First-principles data

- diamond cubic Si (Fd-3m), interstitial N next to interstitial O, charge 0, spin 1/2, about Cs symmetry, nucleus: Si with 4 Si at 2.37 to 2.43 Å, 3.3 Å from the atom with the most spin: DD-PBE0 on HSE06 geometries (remark: this charge is never the stable one) Voronoi atomic spin population ρ 0.043 electrons
- Re on W's site beside O on Se's site in free-standing monolayer 2H-WSe2: r2SCAN+rVV10 (remark: such values missed their lab check) charge-state transition level (0/+) referenced to the VBM 0.90 eV, charge-state transition level (0/+) under the CBM 0.80 eV, ε(+1/0) − E$_{vac}$ -4.44 eV, charge-state transition level (-/0) referenced to the VBM 1.78 eV, charge-state transition level (-/0) under the CBM -0.08 eV, ε(0/-1) − E$_{vac}$ -3.56 eV
- tetragonal BaMg$_{2}$Ge$_{2}$ (No. 139), r2SCAN-relaxed structure: r2SCAN + Boltzmann transport with a constant mean free path (remark: this method missed its lab check; the mean Hall coefficient's sign depends on the scattering that is assumed; the bands' parts of the mean Hall coefficient nearly cancel, so unequal scattering could change even its sign) 295 K ordinary Hall coeff. (low field, B along a, − for electrons, + for holes) 1.19 ×10⁻¹⁰ m³/C, weak-field ordinary Hall constant at 295 K for a c-axis field (positive if hole-like) -4.99 ×10⁻¹⁰ m³/C, ordinary ⟨R$_{H}$⟩ (295 K, B → 0, orientation average) -0.868 ×10⁻¹⁰ m³/C
- amorphous InGaZnO4 (cooled at 270 K/ps), In atom (neighbours O at 2.16, 2.20, 2.21, 2.28 and 2.47 Å; H at 1.73 Å; nearest metal Zn at 2.81 Å; 1.73 Å from the defect) at an O vacancy holding two H (charge 0; as two H on metals; the missing O was bonded to 1 In, 1 Ga and 2 Zn; nearest metals Ga at 1.9 Å, Zn at 2.1 Å, Zn at 3.1 Å, In at 3.3 Å and In at 3.4 Å): LAK on r2SCAN geometries (remark: such values missed their lab check, which had only other elements; a learned potential made the glass; includes a lasting rearrangement of the glass) ¹¹⁵In C_Q -392 MHz, asymmetry parameter η of the electric field gradient tensor 0.75
- amorphous HfO$_{2}$ bearing 6.7 OH groups per square nanometer, surface Hf atom (bonded to 6 O, and to S of the adsorbate; 3.3 Å below the adsorbate-free surface's top heavy atom) beside intact adsorbed H2S, adsorbate coverage of 0.84 per nm²: HSE06 ΔSCF on r2SCAN+rVV10 geometries (remark: its lab check passed, but had no case like this; one small patch, and a learned potential made the glass; its calibration, in a metal, may not carry over; less sure for a transition metal in a compound) Hf 4f7/2 core ionization energy (relative to the vacuum level of the surface with no adsorbate, calibrated using one experimental peak) 20.76 eV
- wurtzite GaN (P63mc), interstitial Mo, in its lowest form at each charge: HSE06 (remark: not checked against measurements) relaxation volume ΔV$_{rel}$ of the +1 charge state, Fermi energy at the valence band edge 17.3 Å^3, charge-state +1 relaxation volume, Fermi level pinned to the conduction band edge 23.4 Å^3, dE_f/dε_∥ ((001) biaxial strain, tension positive, charge state +1, E$_{F}$ = E$_{VBM}$) -428 meV/%, strain sensitivity of the charged-state formation energy at the VBM, q = +1, uniaxial tensile stress along [100], signed per unit tensile strain -145 meV/%
- bare Mo(110), reaction [C4H10O3P]* + Mo(CO)6 → [C4H10O3P]Mo(CO)5* + CO at a full inhibitor layer of butylphosphonic acid (bound by BuPO3H2 → PC4H10O3* + ½ H2; 5.9 per nm²), 1.54 nm² cell, gas at 10 Pa: transition-state theory on rev-vdW-DF2//r2SCAN+rVV10 (remark: not checked against measurements; from a constrained structure, not a true saddle; its electronic state is in doubt; the final products' energy is unknown; with estimated vibrations) log10 of the site-normalised net rate (s⁻¹) at 150 °C, parallel reactions not considered -74.5, log10 of the site-normalised net rate (s⁻¹) at 250 °C, parallel reactions not considered -61.0, log10 of the site-normalised net rate (s⁻¹) at 350 °C, parallel reactions not considered -51.7
- the gas-phase reaction Si(nPr)(OMe)3 + HF → SiF(OMe)3 + C3H8: transition-state theory on r2SCAN-D4//PBE0-D3(BJ) (remark: not checked against measurements; the barrier from the reactants' complex may be much higher) log10 of the rate per molecule in s⁻¹ at a co-reactant partial pressure of 100 Pa and 200 °C -10.7, log10 of the rate per molecule in s⁻¹ at a co-reactant partial pressure of 100 Pa and 300 °C -8.4, log10 of the rate per molecule in s⁻¹ at a co-reactant partial pressure of 100 Pa and 400 °C -6.8